With LDA, we obtain for Al2B2P3N (space group P-6m2) a direction-averaged hole mass m$_{h}$ (harmonic mean) of 0.944 m_e, a C11 of 285.8 GPa, a C12 of 152.2 GPa, a C13 of 6.28 GPa, a C33 of 17.57 GPa and a C44 of -0.25 GPa.

Calculations on Zn$_{8}$Se$_{2}$TeS$_{5}$ (space group Pm) with GGA-PBE yield a direction-averaged hole mass m$_{h}$ (harmonic mean) of 0.336 m_e and an enthalpy of mixing ΔH$_{mix}$ from the R3m end members Zn$_{4}$SeTe$_{3}$ and Zn$_{4}$SeS$_{3}$ of 21.66 meV/atom.

Calculations on Al2AsSb (space group R3m) with GGA-PBE yield a direction-averaged hole mass m$_{h}$ (harmonic mean) of 0.182 m_e, a VRH shear modulus G of 33.24 GPa, an aggregate Young's modulus Y (VRH) of 83.38 GPa, a C11 of 105.4 GPa and a C12 of 33.60 GPa.

With mBJ, we obtain for Hf$_{3}$SnSi$_{2}$Ge$_{2}$O$_{16}$ (space group Pmm2) a direction-averaged hole mass m$_{h}$ (harmonic mean) of 1.957 m_e.